## Ag3NbSeTe3 in R3m, No. 160, in the K3NbSeTe3 lattice
DFT (PBEsol) results
computed band gap: 1.03 eV

## ordered Mg0.375Hg0.375Zn0.25O in P4mm, No. 99
hybrid DFT (HSE06) results
computed band gap: 0.00 eV